Calculated properties

Within r²SCAN+rVV10, Pd substituting for Te in free-standing monolayer 2H-MoTe2 (remark: not checked against measurements) is found to have a formation energy when neutral (from fcc Pd and solid Te) of 2.26 eV.
phosphorus impurity at the CSL Σ3 (111)[1-10] symmetric tilt boundary in face-centred cubic copper (A = 0.66 nm² per solute) was studied in r2SCAN meta-GGA (remark: only its sign was checked against measurements), where its change in Griffith work of interfacial separation per solute atom (Rice-Wang, negative if embrittling), solute at the energetically preferred site on either fracture surface equals -1.01 eV and its W_sep(segregated) − W_sep(clean), solute at the lowest-energy site on either fracture surface equals -0.24 J m-2.